First-principles data

Co₄Ir₄Zr₃HfSc₄ (P-43m, #215) / DFT (PBEsol) / cell volume per atom 16 Å3/atom
Sc3Pt2Sn3 (P-62m) / DFT (r2SCAN) / cell volume per atom 20 Å3/atom
AuNb₃Ta₂ (Cmmm, #65) / DFT (r2SCAN) / cell volume per atom 18 Å3/atom
IrLaMgGe₂ (I-4m2, #119) / DFT (r2SCAN) / cell volume per atom 20 Å3/atom